PBEsol ΔSCF on r2SCAN geometries run on zincblende gallium arsenide [F-43m, no. 216], hydrogen–copper defect pair (H_i–Cu_Ga), charge -1, atom: As with 1 H at 1.54 Å and 3 Ga at 2.45 Å, 1.5 Å from the defect (remark: such values missed their lab check; one k-point can split like atoms by about 0.3 eV) finished: As 3d core-level binding energy shift from the defect-free crystal = 0.05 eV